In the lab, SiTe (amorphous) shows an optical gap of 1.24 eV (mobility edge to mobility edge transition, pump-probe reflectivity). At the HSE06 level, silicon monotelluride (SiTe) (No. 8) shows a calculated band gap of 0.89 eV. At the r²SCAN+D3(BJ) level, C18H10Te4 (P-1) (at 3 GPa) (remark: doubtful: two programs disagree under rVV10) shows a lattice constant b of 7.028 Å. At the rVV10 level, carbon ditelluride (CTe2) (No. 60) ((001) in-plane biaxial strain of +1.6%) shows a hole mass (harmonic mean over directions) of 0.454 m_e, an energy relative to the unstrained cell of 0.908 meV/atom and a mean in-plane stress, positive in tension of 0.264 GPa. According to PBEsol, Ca3NbN3 (No. 63) has a lowest optical phonon at the zone centre (negative if imaginary) of 40.19 cm⁻¹. According to HSE06+D3, C6H12Se2 (P-1) has a calculated band gap of 2.77 eV. At the GW (G0W0@r²SCAN) level, Mg5SSeTe3 (R3m) shows a calculated band gap of 3.22 eV. At the MS1 level, KAgH3 (I4/mmm) shows a formation energy of -0.04 eV/atom. According to MACE-MPA-0 (machine-learned potential), Sr3Ta2O8 (No. 166) (uniaxial [1-100] strain of +1%) has an energy relative to the unstrained cell of -2.862 meV/atom and a uniaxial stress, positive in tension of -0.507 GPa.